Task: estimate the optB88-vdW//rev-vdW-DF2 result for the reaction SiH3SiHSiH3* → SiH3SiH* + SiH3* on Ni/Si-terminated NiSi(010) (axes b < a < c) (remark: not checked against measurements; the surface itself rearranges; an adsorbate has partly split; a pose with a barely broken bond is lower).
Answer: ΔEr (each adsorbed species calculated separately) -0.47 eV